DFT results

compound & space group & system & theory & remark & result \\
\hline
Sc/P co-doped orthorhombic Pbcn HfO$_2$ with 9.38% Sc and 9.38% P on the cation sites & - & 0 GPa, Hf$_{26}$Sc$_3$P$_3$O$_{64}$ quasirandom supercell, single configuration & r2SCAN+rVV10 & - & cell volume divided by the number of cation sites 34.35 Å³ \\
amorphous InGaZnO_x (In/Ga/Zn molar ratio 3/2/1) & - & O atom (neighbours Ga at 1.82 Å (which has 3 O), In at 2.15 Å (5 O), In at 2.20 Å (6 O); 3.65 Å from the defect) at an O vacancy holding one H (charge 0; as H on metal; the missing O was bonded to 1 In, 1 Ga and 2 Zn; nearest metals Zn at 1.9 Å, Ga at 1.9 Å, Zn at 2.4 Å, In at 2.4 Å and Ga at 2.6 Å) & r2SCAN & a learned potential made the glass; this form is never the stable one in HSE06 & s-orbital spin population in the atom's PAW sphere 0.003 electrons; p component of the local spin magnetization in the PAW sphere 0.062 electrons \\
F on O's site in amorphous In2O3 & - & at an O site originally bonded to In at 2.10 Å, In at 2.18 Å, In at 2.21 Å, In at 2.22 Å & HSE06 (relaxed in HSE06) & a learned potential made the glass; not checked against measurements; one site in one model; one of its charges may have a lower form; includes a lasting rearrangement of the glass & (-/+) defect level below the bottom of the conduction band -1.08 eV \\
ZnSe & - & As substitutional on Zn, in the q = +1 charge state & r2SCAN & - & distance between As and its 4 nearest Se neighbours 2.60 Å; stretching force constant between arsenic and each of its 4 nearest selenium atoms 3.2 eV/Å² \\
alpha-quartz SiO$_2$ & P3$_2$21 & Na–Ga complex (Na$_{i}$–Ga$_{Si}$), charge +1, spin 1/2, about C1 symmetry, nucleus: Ga with 4 O at 1.75 to 1.97 Å, part of the defect, 1.97 Å from the atom with the most spin & r2SCAN on HSE06 geometries & HSE06, which gave the structure, may spread the hole too far & ⁶⁹Ga nuclear quadrupole coupling eQV_zz/h 51.9 MHz; Voronoi spin population of the atom -0.010 electrons \\
reaction Rh(acac)(cod)* → Rh(cod)* + acac* on Rh(211) precovered with 11.2 H per nm² & - & 1.78 nm² cell, acac: acetylacetonate, cod: 1,5-cyclooctadiene & rev-vdW-DF2 & this method missed its lab check on clean surfaces' barriers; any barrier to entering the layer is left out; only an estimate, as no saddle converged & E$_{TS}$ − E(gas-phase reactant) -1.94 eV \\
Si & - & Sb–C complex (Sb$_{Si}$–C$_{Si}$), net magnetization 1 μB (q = 0), 0 μB (q = -1) & DD-r2SCAN & - & ΔQ in the one-dimensional configuration coordinate diagram (0/-1) 1.48 amu^½ Å; max. atomic displacement, 0/-1 0.27 Å \\
H interstitial near the 4H-SiC(11$\bar{2}$0)/nitrided SiO$_2$ interface & - & distance to interface 1 = 2.1 Å, in a-SiO$_2$, CN(N) = 1 at q = +1, CN(Si) = 1 at q = -1 & r2SCAN & one site in one model; its rebonding leaves an atom further out short of a bond; its depth differs with its charge; the same calculation in HSE06 missed its lab check & effective correlation energy U_eff at charge state 0 -1.67 eV \\
amorphous InGaZnO_x (In/Ga/Zn molar ratio 1/3/6) & - & In atom (bonded to 6 O at 2.08 to 2.41 Å), quenched structure 6, no defects & r2SCAN with semicore states & such values missed their lab check, which had only other elements; a learned potential made the glass & C_Q (e²qQ/h) of ¹¹⁵In -123 MHz \\
GaInSeTe$_2$ monolayer of the α-In$_2$Se$_3$ structure type, stacked Te-Ga-Se-In-Te upward from the bottom & - & optimized from a polar initial structure, lower metal tetrahedrally and upper metal octahedrally coordinated & LDA & not checked against measurements & valence-band maximum (VBM) vs. vacuum above the slab -5.442 eV; conduction band minimum relative to the top vacuum level -5.072 eV \\
ordered Mg$_{0.75}$Cd$_{0.25}$Te & P$\bar{4}$3m & H interstitial, alloy with ordered site occupancies & r2SCAN+rVV10 with HSE06 band edges & a lower state may be missing & highest thermodynamically stable charge state 1 e; lower limit of the stable charge states -1 e \\
Ge & Fd$\bar{3}$m & (111) cleavage through a layer of substitutional Sn on Ge sites, tin sheet concentration 1.79/nm², equivalent to 1 in every 4 primitive planar cells, neutral supercell, to be split at an interlayer distance of 2.46 Å, Sn in the still intact crystal & r2SCAN & on a k-mesh that may miss the band edges & theoretical band gap including any defect levels 0.22 eV \\
hydroxylated hexagonal La$_2$O$_3$(0001) (10.0 OH/nm²) & - & F atom (bonded to 3 La of the surface) of reacted F2 (split into 2 × F (on La)), surface coverage 0.83 nm⁻² & r2SCAN on r2SCAN+rVV10 geometries & one of several forms of this termination; the surface is metastable, as it has a lower form; other products may be lower; a little less sure, as it converged slowly & Bader charge on core-ionised F, counting the hole's positive charge -0.04 e; number of electrons gained by the adsorbate on core-hole formation from Bader analysis, which overestimates the charge transfer 0.21 \\
bare Mo(110) & - & band of the C-H stretch of CH3 bonded to Mo and Si (the 2nd highest in wavenumber of 3 such; one mode per cell) at the reacting site before the step F* + SiMe3* → SiMe3F (earlier: SiMe3F dissociates at its bond to F), 1.1 nm² cell & r2SCAN+rVV10 & not checked against measurements & out-of-plane IR intensity per cell 1.1 km/mol \\
a-CaMgSi$_2$O$_6$ & - & reaction Ca-O + NH3 → Ca-NH2 + H-O of one molecule with one Ca-O bond, at one 2.36 Å bond picked as typical, with the attacked Ca bonded to 6 O, and the leaving O to 1 Si, 1 Mg and 1 Ca at angles of 104° and 129° to the bond, in the product & r2SCAN+rVV10 & a learned potential made the glass; other bonds change too; the attacked bond doesn't fully break & distance between the attacked Ca and the leaving O 2.66 Å; distance of the molecule's nitrogen atom from the attacked calcium atom 2.46 Å; d(N_molecule–H_transferred) 3.07 Å; distance between the leaving O and the transferred H 1.00 Å \\
a-GeSe$_2$ & - & reaction Ge-Se + NH3 → Ge-NH2 + H-Se of one molecule with one Ge-Se bond, 3 typical bonds, averaged & rev-vdW-DF2 on r2SCAN+rVV10 geometries & the same calculation in r2SCAN+rVV10 missed its lab check on reaction energies; a learned potential made the glass & ΔE$_r$ with respect to the isolated gas molecule and the empty glass host (exothermic if < 0) 0.82 eV \\
fluorinated anatase TiO$_2$(101) at an F density of 10.3 per nm² & - & reaction Ti(HCOO)2* + 2 F* → Ti vacancy + TiF2(HCOO)2(g) at a top Ti atom (originally bonded to 4 O and 2 F), 1.16 nm² supercell & r2SCAN+rVV10 & not checked against measurements & E$_{des}$ of the etch product 3.54 eV \\
InAs & F$\bar{4}$3m & relaxed shear on the (111) plane in the [11$\bar{2}$] direction at a fixed hydrostatic pressure of −2 GPa, stress and strain measured from equilibrium at that pressure & r2SCAN & - & enthalpy change on shearing to 1.4% strain at constant pressure 0.4 meV atom⁻¹; enthalpy change on shearing to 3.5% strain at constant pressure 2.5 meV atom⁻¹; enthalpy change on shearing to 7% strain at constant pressure 9.6 meV atom⁻¹; enthalpy change on shearing to 10.5% strain at constant pressure 20.8 meV atom⁻¹; enthalpy change on shearing to 14% strain at constant pressure 35.7 meV atom⁻¹; enthalpy change on shearing to 17.5% strain at constant pressure 53.6 meV atom⁻¹ \\
Cl loss from SiH$_3$Cl* to give SiH$_3$* and Cl* on the Si-terminated (112) facet of tetragonal-phase WSi$_2$ already covered by 8.0 Cl adatoms per nm² & - & supercell area of 1.24 nm² & r2SCAN+rVV10//rev-vdW-DF2 & the same calculation in rev-vdW-DF2 missed its lab check on clean surfaces' barriers; the layer has a lower arrangement that the search missed; the surface itself rearranges; may include a further rebuilding of the surface & E$_{TS}$ − E(gas-phase reactant) 1.83 eV; transition-state energy relative to that on the clean surface, both referenced to the gas phase 1.86 eV \\
Pt & Fm$\bar{3}$m & [11$\bar{2}$]-oriented open step edge on the (111) face, vicinal (132), 5.5 Å terraces, step height 1 ML, no reconstruction, Pt site with CN = 10 for r$_{cut}$ = 3.32 Å & PBEsol & - & atomic shift from the bulk-truncated position perpendicular to the vicinal plane (positive toward the vacuum) 0.14 Å; average bond length change relative to bulk 0.3 %; occupied d-band center relative to the Fermi level -2.90 eV \\
Si$_3$N$_4$/Al$_{0.25}$Ga$_{0.75}$N (polar faces) & - & Al atom (bonded to 1 H at 1.76 Å and 4 N at 1.93 to 1.98 Å; bonded to the added H; 5.8 Å into the Al0.25Ga0.75N from the interface at the metal face (0001) of Al0.25Ga0.75N) at interstitial H (charge -1; 5.1 Å into the Al0.25Ga0.75N from the interface at the metal face (0001) of Al0.25Ga0.75N) in a stack & HSE06 ΔSCF & atoms' shifts narrowly missed their lab check; one small model of the interface; the frozen core made Al's shifts 12% off in test molecules & ΔE$_B$(Al 2p) relative to the same atom in the defect-free system -0.66 eV \\
adsorbed aluminum cluster of 6 atoms on single-layer MoTe$_2$ & - & lowest total energy among the structures sampled, no cluster-surface reaction & PBEsol & the same calculation in r2SCAN+rVV10 missed its lab check & cluster binding energy per atom vs. separated adatoms on the surface (positive = bound) 0.99 eV; E$_{form}$ per atom (vs. bulk metal) 1.25 eV; E$_{bind}$ per atom, free-atom reference (positive = stable) 2.56 eV; E_4 + E_2 − E$_N$ (adsorbed clusters, N the total number of atoms) 2.56 eV; E_3 + E_3 − E$_N$ (adsorbed clusters, N the total number of atoms) 3.37 eV \\
In-Zn-O in the amorphous phase (In:Zn at. ratio 5:1) & - & O atom (of a hydroxyl; neighbours Zn at 1.96 Å (which has 4 O), In at 2.21 Å (6 O), In at 2.39 Å (6 O); H at 1.009 Å; 1.01 Å from the defect) at interstitial H (charge +1; as a hydroxyl; nearest metals Zn at 2.4 Å, In at 2.6 Å, In at 2.7 Å, In at 2.8 Å and Zn at 2.8 Å) & r2SCAN with half a core hole & such values missed their lab check; a learned potential made the glass & O K-edge onset energy relative to that of the same atom in the defect-free cell 2.27 eV; ΔE$_{centroid}$ (O K-edge XAS, relative to the same atom without the defect) 1.73 eV \\
InGaZnO$_4$ (amorphous, surface OH: 6.9 nm⁻²) & - & band of the wag of SiH2 bonded to N and O (mixed with the scissor of SiH2 bonded to N and O; one mode per cell) at the reacting site before the step O-SiH2(NEt2)* + H2O → O-SiH2(OH)* + HNEt2 (earlier: SiH2(NEt2)2 binds at O-H and loses NEt2 as HNEt2), 1.2 nm² surface cell & PBEsol & not checked against measurements; one small patch, and a learned potential made the glass; rough, from few k-points & IR intensity per cell summed over both in-plane directions 50 km/mol \\
amorphous Ga2O3 & - & O atom (bonded to 3 Ga; 3.43 Å from the defect) at an O vacancy holding two H (charge +2; as one H on metal and a hydroxyl; the missing O was bonded to 3 Ga; nearest metals Ga at 1.7 Å, Ga at 2.1 Å, Ga at 2.9 Å, Ga at 3.3 Å and Ga at 3.4 Å) & LAK on r2SCAN geometries & such values missed their lab check; a learned potential made the glass & ¹⁷O quadrupolar coupling constant C_Q 5.65 MHz \\
Hf$_{0.5}$Zr$_{0.5}$O$_2$ with the monoclinic P21/c structure and dual cation substitution by Ge (6.25%) and Ce (6.25%) & - & 0 GPa, Hf$_{14}$Zr$_{14}$Ge$_2$Ce$_2$O$_{64}$ quasirandom supercell, single configuration & HSE06 on r2SCAN+rVV10 geometries & not checked against measurements & theoretical band gap E$_g$ (counting any defect levels) 4.26 eV \\
CH$_2$CCH* → CH$_2$CC* + H* on the Al-terminated Ni$_2$Al$_3$(10$\bar{1}$1) surface & - & - & RPBE//rev-vdW-DF2 & not checked against measurements & surface reaction energy ΔE, each adsorbate in its own cell 0.54 eV \\
wurtzite-structure AlN containing 4.17 at.% strontium and 4.17 at.% hafnium relative to total cations & - & zero pressure, single Al$_{44}$Sr$_2$Hf$_2$N$_{48}$ SQS realization, lowest switching path found with all atoms free to move independently, 48 f.u. & r2SCAN+rVV10 & - & volume per cation site at the transition state 22.12 Å³; lattice parameter ratio c/a of the transition-state structure 1.604; theoretical band gap E$_g$ (at the transition state) 3.33 eV \\
Ga-Zn-O in the amorphous phase (Ga:Zn at. ratio 2:1) & - & O atom (bonded to 2 Ga and 1 Zn; 3.38 Å from the defect) at interstitial H (charge -1; as a hydroxyl; nearest metals Zn at 2.3 Å, Ga at 2.4 Å, Zn at 2.9 Å, Ga at 2.9 Å and Ga at 3.1 Å) & HSE06 on r2SCAN geometries & such values missed their lab check; a learned potential made the glass; metals trap two of the electrons; includes a lasting rearrangement of the glass & ¹⁷O quadrupolar coupling constant C_Q 5.45 MHz \\
GaN & - & Zn–Mn complex (Zn$_{Ga}$–Mn$_{Ga}$), charge +1, spin 1, about Cs symmetry, nucleus: Ga with 4 N at 1.92 to 2.03 Å, 3.2 Å from the atom with the most spin, mean of 2 alike & r2SCAN on HSE06 geometries & - & ⁶⁹Ga nuclear quadrupole coupling eQV_zz/h 24.7 MHz; Voronoi spin population of the atom 0.009 electrons \\
β-Ga$_2$O$_3$($\bar{2}$01) capped with amorphous Al$_2$O$_3$ & - & O atom (bonded to 3 Al at 1.80 to 1.88 Å; 2.7 Å from the defect's centre; 1.4 Å into the amorphous Al2O3 from the interface) at an O vacancy with added 2 F (charge 0; 0.9 Å into the amorphous Al2O3 from the interface) in a stack & HSE06 ΔSCF & atoms' shifts narrowly missed their lab check; one small model of the interface; the glass has partly ordered & ΔE$_B$(O 1s) relative to the same atom in the defect-free system -0.33 eV \\
the reaction CH* → C* + H* on Ir(111) precovered with 9.7 O per nm² & - & 1.03 nm² cell & r2SCAN+rVV10//rev-vdW-DF2 & the same calculation in rev-vdW-DF2 missed its lab check on clean surfaces' barriers; the layer rearranges into a higher form than its reference, and a lower one may exist; the barrier may be too high, as the path starts above the reactants' lowest state; the search may have missed a lower arrangement of the layer & activation barrier relative to the adsorbed reactant 1.58 eV; reverse activation barrier from the separately adsorbed products 0.12 eV \\